Calculated properties

* Si–K–P–O glass (18.2 at.% Si, 9.1 at.% K, 9.1 at.% P and 63.6 at.% O): r²SCAN+rVV10 (remark: a learned potential made the glass; this method failed its lab check; its conductivities tend to be low) κAF at 600 K 0.644 W/(m·K)
* SbTe glass (atomic ratio Sb:Te = 17:83): r²SCAN+rVV10 (remark: a learned potential made the glass; this method failed its lab check; its conductivities tend to be low) κAF at 600 K 0.154 W/(m·K)
* Hf–Ba–Sc–O glass (22.9 at.% Hf, 13.3 at.% Ba, 1.9 at.% Sc and 61.9 at.% O): r²SCAN+rVV10 (remark: a learned potential made the glass; this method failed its lab check; its conductivities tend to be low) κAF at 100 K 0.334 W/(m·K), κAF at 150 K 0.436 W/(m·K), κAF at 200 K 0.512 W/(m·K), κAF at 250 K 0.565 W/(m·K), κAF at 400 K 0.648 W/(m·K), κAF at 500 K 0.672 W/(m·K)
* amorphous Zn69Sn24Al7 oxide: r²SCAN+rVV10 (remark: a learned potential made the glass; this method failed its lab check; its conductivities tend to be low) κAF at 600 K 0.900 W/(m·K)
* GeSiSeS glass (atomic ratio Ge:Si:Se:S = 16:24:16:44): r²SCAN+rVV10 (remark: a learned potential made the glass; this method failed its lab check; its conductivities tend to be low) κAF at 600 K 0.206 W/(m·K)
* BCN:H glass (38 at.% B, 31 at.% C, 20 at.% N and 11 at.% H, density 3.148 g/cm³): r²SCAN+rVV10 (remark: a learned potential made the glass; the glass is under strong stress; this method failed its lab check; its conductivities tend to be low) κAF at 600 K 3.22 W/(m·K)
* Si–Li–O glass (29.4 at.% Si, 7.8 at.% Li and 62.8 at.% O): r²SCAN+rVV10 (remark: a learned potential made the glass; this method failed its lab check; its conductivities tend to be low) κAF at 600 K 1.16 W/(m·K)
* La–Hf–Al–O glass (14.7 at.% La, 12 at.% Hf, 10.9 at.% Al and 62.4 at.% O): r²SCAN+rVV10 (remark: a learned potential made the glass; this method failed its lab check; its conductivities tend to be low) κAF at 100 K 0.375 W/(m·K), κAF at 150 K 0.517 W/(m·K), κAF at 200 K 0.621 W/(m·K), κAF at 250 K 0.695 W/(m·K), κAF at 400 K 0.811 W/(m·K), κAF at 500 K 0.846 W/(m·K)
* Ge₅Si₂S₃ glass: r²SCAN+rVV10 (remark: a learned potential made the glass; this method failed its lab check; its conductivities tend to be low) κAF at 600 K 0.318 W/(m·K)
* Ti–Bi–O glass (27.6 at.% Ti, 6.9 at.% Bi and 65.5 at.% O): r²SCAN+rVV10 (remark: a learned potential made the glass; this method failed its lab check; its conductivities tend to be low) κAF at 600 K 1.15 W/(m·K)
* Hf–Si–O–N glass (20.8 at.% Hf, 17.7 at.% Si, 30.8 at.% O and 30.8 at.% N): r²SCAN+rVV10 (remark: a learned potential made the glass; this method failed its lab check; its conductivities tend to be low) κAF at 600 K 0.859 W/(m·K)
* AsSe₆S₃ glass: r²SCAN+rVV10 (remark: a learned potential made the glass; this method failed its lab check; its conductivities tend to be low) κAF at 600 K 0.130 W/(m·K)
* amorphous As37Ag5S58: r²SCAN+rVV10 (remark: a learned potential made the glass; this method failed its lab check; its conductivities tend to be low) κAF at 100 K 0.166 W/(m·K), κAF at 150 K 0.184 W/(m·K), κAF at 200 K 0.193 W/(m·K), κAF at 250 K 0.198 W/(m·K), κAF at 400 K 0.204 W/(m·K), κAF at 500 K 0.206 W/(m·K)
* amorphous Al64Hf36 oxide: r²SCAN+rVV10 (remark: a learned potential made the glass; this method failed its lab check; its conductivities tend to be low) κAF at 600 K 1.20 W/(m·K)
* amorphous Si63Y37 oxynitride with 32% N: r²SCAN+rVV10 (remark: a learned potential made the glass; this method failed its lab check; its conductivities tend to be low) κAF at 100 K 0.391 W/(m·K), κAF at 150 K 0.547 W/(m·K), κAF at 200 K 0.657 W/(m·K), κAF at 250 K 0.738 W/(m·K), κAF at 400 K 0.881 W/(m·K), κAF at 500 K 0.931 W/(m·K)
* Pb–O–Ga glass (27.3 at.% Pb, 54.5 at.% O and 18.2 at.% Ga): r²SCAN+rVV10 (remark: a learned potential made the glass; this method failed its lab check; its conductivities tend to be low) κAF at 100 K 0.220 W/(m·K), κAF at 150 K 0.273 W/(m·K), κAF at 200 K 0.310 W/(m·K), κAF at 250 K 0.335 W/(m·K), κAF at 400 K 0.373 W/(m·K), κAF at 500 K 0.384 W/(m·K)
* amorphous Zn53Sn39Ga8 oxide: r²SCAN+rVV10 (remark: a learned potential made the glass; this method failed its lab check; its conductivities tend to be low) κAF at 100 K 0.462 W/(m·K), κAF at 150 K 0.610 W/(m·K), κAF at 200 K 0.711 W/(m·K), κAF at 250 K 0.781 W/(m·K), κAF at 400 K 0.889 W/(m·K), κAF at 500 K 0.921 W/(m·K)
* Si–Ca–O–N glass (27.2 at.% Si, 16 at.% Ca, 29.5 at.% O and 27.3 at.% N): r²SCAN+rVV10 (remark: a learned potential made the glass; this method failed its lab check; its conductivities tend to be low) κAF at 100 K 0.447 W/(m·K), κAF at 150 K 0.637 W/(m·K), κAF at 200 K 0.767 W/(m·K), κAF at 250 K 0.859 W/(m·K), κAF at 400 K 1.01 W/(m·K), κAF at 500 K 1.07 W/(m·K)
* Hf–Si–Y–O glass (22.1 at.% Hf, 7.5 at.% Si, 4.4 at.% Y and 65.9 at.% O): r²SCAN+rVV10 (remark: a learned potential made the glass; this method failed its lab check; its conductivities tend to be low) κAF at 600 K 0.856 W/(m·K)
* Al–Ta–Hf–O glass (23.8 at.% Al, 7.6 at.% Ta, 4.7 at.% Hf and 64 at.% O): r²SCAN+rVV10 (remark: a learned potential made the glass; this method failed its lab check; its conductivities tend to be low) κAF at 600 K 1.21 W/(m·K)
* Sn–In–W–O glass (21.3 at.% Sn, 6.6 at.% In, 4.9 at.% W and 67.2 at.% O): r²SCAN+rVV10 (remark: a learned potential made the glass; this method failed its lab check; its conductivities tend to be low) κAF at 600 K 0.813 W/(m·K)
* In–Sn–O glass (36.2 at.% In, 3.1 at.% Sn and 60.6 at.% O): r²SCAN+rVV10 (remark: a learned potential made the glass; this method failed its lab check; its conductivities tend to be low) κAF at 100 K 0.461 W/(m·K), κAF at 150 K 0.606 W/(m·K), κAF at 200 K 0.705 W/(m·K), κAF at 250 K 0.772 W/(m·K), κAF at 400 K 0.872 W/(m·K), κAF at 500 K 0.901 W/(m·K)
* amorphous Zr54Hf38Lu8 oxide: r²SCAN+rVV10 (remark: a learned potential made the glass; this method failed its lab check; its conductivities tend to be low) κAF at 100 K 0.446 W/(m·K), κAF at 150 K 0.628 W/(m·K), κAF at 200 K 0.763 W/(m·K), κAF at 250 K 0.858 W/(m·K), κAF at 400 K 1.01 W/(m·K), κAF at 500 K 1.06 W/(m·K)
* Al–Sn–In–Ga–O glass (13.2 at.% Al, 11.7 at.% Sn, 7.5 at.% In, 5.3 at.% Ga and 62.3 at.% O): r²SCAN+rVV10 (remark: a learned potential made the glass; this method failed its lab check; its conductivities tend to be low) κAF at 600 K 0.948 W/(m·K)
* AsTeS glass (atomic ratio As:Te:S = 20:53:27): r²SCAN+rVV10 (remark: a learned potential made the glass; this method failed its lab check; its conductivities tend to be low) κAF at 100 K 0.128 W/(m·K), κAF at 150 K 0.134 W/(m·K), κAF at 200 K 0.137 W/(m·K), κAF at 250 K 0.138 W/(m·K), κAF at 400 K 0.139 W/(m·K), κAF at 500 K 0.140 W/(m·K)
* amorphous Sb35Ag7Se58: r²SCAN+rVV10 (remark: a learned potential made the glass; this method failed its lab check; its conductivities tend to be low) κAF at 600 K 0.187 W/(m·K)
* Zr–Ta–O glass (25.1 at.% Zr, 7.1 at.% Ta and 67.8 at.% O): r²SCAN+rVV10 (remark: a learned potential made the glass; this method failed its lab check; its conductivities tend to be low) κAF at 600 K 1.13 W/(m·K)
* Ta–Si–Ge–O glass (22 at.% Ta, 5.3 at.% Si, 2.4 at.% Ge and 70.3 at.% O): r²SCAN+rVV10 (remark: a learned potential made the glass; this method failed its lab check; its conductivities tend to be low) κAF at 600 K 0.734 W/(m·K)
* amorphous Ga24Sb18Se58: r²SCAN+rVV10 (remark: a learned potential made the glass; this method failed its lab check; its conductivities tend to be low) κAF at 100 K 0.162 W/(m·K), κAF at 150 K 0.175 W/(m·K), κAF at 200 K 0.181 W/(m·K), κAF at 250 K 0.183 W/(m·K), κAF at 400 K 0.187 W/(m·K), κAF at 500 K 0.187 W/(m·K)
* Ta–Ti–Bi–O glass (15.8 at.% Ta, 10.1 at.% Ti, 5.7 at.% Bi and 68.4 at.% O): r²SCAN+rVV10 (remark: a learned potential made the glass; this method failed its lab check; its conductivities tend to be low) κAF at 100 K 0.352 W/(m·K), κAF at 150 K 0.492 W/(m·K), κAF at 200 K 0.596 W/(m·K), κAF at 250 K 0.673 W/(m·K), κAF at 400 K 0.803 W/(m·K), κAF at 500 K 0.845 W/(m·K)
* Si–La–O–N glass (36.1 at.% Si, 4.5 at.% La, 20.8 at.% O and 38.7 at.% N): r²SCAN+rVV10 (remark: a learned potential made the glass; this method failed its lab check; its conductivities tend to be low) κAF at 100 K 0.380 W/(m·K), κAF at 150 K 0.603 W/(m·K), κAF at 200 K 0.774 W/(m·K), κAF at 250 K 0.902 W/(m·K), κAF at 400 K 1.13 W/(m·K), κAF at 500 K 1.21 W/(m·K)
* Al–Hf–La–O glass (25.9 at.% Al, 6.6 at.% Hf, 6.2 at.% La and 61.3 at.% O): r²SCAN+rVV10 (remark: a learned potential made the glass; this method failed its lab check; its conductivities tend to be low) κAF at 100 K 0.398 W/(m·K), κAF at 150 K 0.590 W/(m·K), κAF at 200 K 0.737 W/(m·K), κAF at 250 K 0.846 W/(m·K), κAF at 400 K 1.03 W/(m·K), κAF at 500 K 1.09 W/(m·K)